Computed values

Task: estimate the vdW-DF2 result for Cd2SnSTe2 (Imm2) (lattice parameters set to SnGe2STe2 values).
Answer: density of states within about 0.2 eV of the Fermi level 0.242 states/eV per atom

Task: estimate the PBEsol result for CoAu3Sn4 (P-3m1) (remark: without LO-TO splitting).
Answer: highest zone-center phonon 236 cm⁻¹

Q: What does LDA give for L12 Pd3Ti (Pm-3m)?
A: The density of states within about 0.2 eV of the Fermi level is 0.622 states/eV per atom and the mean Fermi velocity is 1.953 10⁵ m/s.

Task: estimate the LDA result for Cr2TiHf3Si4 (Amm2) (uniaxial [100] strain of +2%).
Answer: density of states within about 0.2 eV of the Fermi level 0.566 states/eV per atom

Q: What does HSE06 give for PbBa3O4 (Amm2)?
A: The volume is 20.5 Å³ per atom.

Q: What does PBEsol give for Zr3InN2 (P63/mmc) (at 4 GPa)?
A: The density of states within about 0.4 eV of the Fermi level is 0.475 states/eV per atom.

Task: estimate the LDA result for MgLi2C2O6 (R-3) (remark: doubtful: it includes the strain energy of another functional's geometry).
Answer: formation energy -2.22 eV per atom

Task: estimate the TM result for ZnSiSb2 (Pna21).
Answer: electron effective mass 0.31 electron masses